First-principles data

With r2SCAN meta-GGA, we obtain for Be3 Ca2 Pd1 (R-3m) a magnetic moment of 0.0 μB/atom.